DFT results

r2SCAN+D3(BJ) run on vanadium tin selenide VSn4Se10 (space group C2/m, no. 12), 2D sheet, 2 layers (remark: doubtful: the cells may differ in a second way, such as a distortion that only some of them made, so their differences needn't come from the stated change) finished: cleavage energy E_cl = 0.31 J/m²
PET-MAD-S 1.6+D3(BJ) (machine-learned potential) run on PbFCl-type BiOBr, 2D sheet, 2 layers finished: cleavage energy E_cl = 0.35 J/m²
HSE06+D3 run on Ge2PtSe2Te2 (space group C2/m), sheet, 3 layers finished: cleavage energy E_cl = 0.26 J/m²
r2SCAN+rVV10 run on GeBiSbTe4 (space group Pm, no. 6), 2D sheet, 1 layer finished: cleavage energy E_cl = 0.31 J/m²
BEEF-vdW run on VSnSSe3 (space group Pm, no. 6), 2D sheet, 2 layers finished: cleavage energy E_cl = 0.22 J/m²
rVV10 run on Hf2SSe3 (space group P2/m), sheet, 1 layer finished: cleavage energy E_cl = 0.38 J/m²
r2SCAN+D3(BJ) run on HfTa2Te6 (space group C2/m), sheet, 2 layers finished: cleavage energy E_cl = 0.45 J/m²
r2SCAN+D3(BJ) run on C3NH5Br (space group P-1, no. 2), 2D sheet, 2 layers finished: cleavage energy E_cl = 0.32 J/m²
HSE06+D3 run on ZrSnS4 (space group C2/c), sheet, 1 layer finished: cleavage energy E_cl = 0.22 J/m²
HSE06+D3 run on TaS2H (space group R3m, no. 160), 2D sheet, 2 layers finished: cleavage energy E_cl = 0.34 J/m²
rVV10 run on titanium tin platinum selenide TiSnPtSe6 (space group P312, no. 149), 2D sheet, 4 layers finished: cleavage energy E_cl = 0.37 J/m²
r2SCAN+D3(BJ) run on zirconium selenide ZrSe3 (space group P21/m, no. 11), 2D sheet, 1 layer finished: cleavage energy E_cl = 0.36 J/m²
HSE06+D3 run on As2O3 (space group C2), sheet, 4 layers finished: cleavage energy E_cl = 0.16 J/m²
rev-vdW-DF2 run on InSbS4 (space group P2/m, no. 10), 2D sheet, 2 layers finished: cleavage energy E_cl = 0.31 J/m²
r2SCAN+D3(BJ) run on Sb2SSeTe (space group C2/m, no. 12), 2D sheet, 1 layer finished: cleavage energy E_cl = 0.30 J/m²
r2SCAN+D3(BJ) run on TaMoSe4 (space group Pm), sheet, 2 layers finished: cleavage energy E_cl = 0.51 J/m²
HSE06+D3 run on CaZnAsCl (space group R-3m, no. 166), 2D sheet, 1 layer finished: cleavage energy E_cl = 0.17 J/m²
r2SCAN+rVV10 run on iron nickel telluride FeNiTe (space group P-3m1, no. 164), 2D sheet, 2 layers (remark: doubtful) finished: cleavage energy E_cl = 0.46 J/m²
r2SCAN+rVV10 run on HfSnSSe3 (space group Pm), sheet, 3 layers finished: cleavage energy E_cl = 0.30 J/m²
rVV10 run on tungsten telluride WTe2 (space group Pmn21, no. 31), 2D sheet, 2 layers finished: cleavage energy E_cl = 0.44 J/m²
r2SCAN+D3(BJ) run on hafnium zirconium tantalum selenide HfZrTa2Se8 (space group C2/m, no. 12), 2D sheet, 2 layers finished: cleavage energy E_cl = 0.44 J/m²
r2SCAN+D4+SOC run on AlAsSiS (space group P3m1, no. 156), 2D sheet, 2 layers finished: cleavage energy E_cl = 0.24 J/m²
DFT-LDA run on HfTeHI (space group R3m, no. 160), 2D sheet, 2 layers finished: cleavage energy E_cl = 0.31 J/m²
r2SCAN+D4 run on Ga6Te5Se (space group Cm, no. 8), 2D sheet, 2 layers finished: cleavage energy E_cl = 0.24 J/m²